According to PET-OMat-S (machine-learned potential), Mo3Ru2Cu3 in P-4m2 has a Hill-averaged shear modulus G$_H$ of 48.30 GPa, a Young's modulus E in the Hill approximation of 135.0 GPa, an elastic modulus C$_{11}$ of 230.2 GPa, an elastic modulus C$_{12}$ of 203.4 GPa, an elastic modulus C$_{13}$ of 214.5 GPa and an elastic modulus C$_{33}$ of 264.6 GPa.
According to MACE-MPA-0 (machine-learned potential), ZnInGaSe$_4$ in I$\bar{4}$ has a Hill-averaged shear modulus G$_H$ of 19.75 GPa, a Young's modulus E in the Hill approximation of 50.10 GPa, a largest normal-mode wavenumber at the simulation cell's Brillouin-zone center of 221.6 cm⁻¹, a ΔH$_{mix}$ relative to ZnIn$_2$Se$_4$ (I$\bar{4}$2m) and ZnGa$_2$Se$_4$ (I$\bar{4}$2m) of -1.077 meV per atom, a Hill-averaged Poisson ratio of 0.268 and a longitudinal sound speed in the polycrystalline material of 3.539 km s⁻¹.